- D022-TiGa3 [I4/mmm], (100) surface, 7.6 Å film: PBE+rVV10L density of states within about 0.2 eV of the Fermi level 0.775 states/eV per atom
- Ni3Sn2Sb2 (001) [C2/m, #12], film thickness 5.1 Å: LDA density of states within about 0.2 eV of the Fermi level 0.582 states/eV per atom
- ordered InP0.5As0.5, (11-20)-oriented slab, roughly 10 Å in thickness, a {110} face of the cubic parent, outermost indium substituted with gallium: GGA-PBEsol density of states within about 0.2 eV of the Fermi level 0.561 states/eV per atom
- ordered FeSe0.5Te0.5 [P4mm, #99]: LDA density of states within about 0.2 eV of the Fermi level 0.811 states/eV per atom, mean Fermi velocity 2.676 10⁵ m/s, spin polarisation near the Fermi level 17.10 %, largest spin moment on one atom 2.181 μB
- TiVSi4 [F222], (110) surface, 4.1 Å film: revPBE density of states within about 0.2 eV of the Fermi level 0.699 states/eV per atom
- PdGa2Al2Ge (11-20) [R3m, #160], film thickness 8.6 Å: GGA-PBE density of states within about 0.2 eV of the Fermi level 0.325 states/eV per atom
- MnP-type chromium phosphide (100), film thickness 10.6 Å: GGA-PBEsol (remark: doubtful) density of states within about 0.2 eV of the Fermi level 0.949 states/eV per atom
- NbCo3 [P63/mmc], (0001) surface, 8.3 Å film: LDA density of states within about 0.2 eV of the Fermi level 1.873 states/eV per atom
- HfSeTe [P3m1, #156], 2D form, 2-layer: LDA density of states within about 0.2 eV of the Fermi level 0.232 states/eV per atom
- niobium (110) [Im-3m, #229], film thickness 9.4 Å: revPBE density of states within about 0.2 eV of the Fermi level 1.356 states/eV per atom
- Fe2PtPd (110) [P4/mmm, #123], film thickness 7.7 Å: GGA-PBE density of states within about 0.2 eV of the Fermi level 0.995 states/eV per atom, spin polarisation near the Fermi level -62.60 %, largest spin moment on one atom 3.138 μB
- HfFeSi (010) [Pnma, #62], film thickness 5.9 Å: GGA-PBE (remark: doubtful) density of states within about 0.2 eV of the Fermi level 0.983 states/eV per atom